When a Ga atom (bonded to 4 O at 1.81 to 1.89 Å) in amorphous InGaZnO4 of low density (5.24 g/cm³) (defect-free, quenched sample 6) is calculated with r2SCAN (remark: such values missed their lab check; a learned potential made the glass), the gallium-71 quadrupolar coupling C_Q is 13.7 MHz and the quadrupolar asymmetry parameter η_Q is 0.78.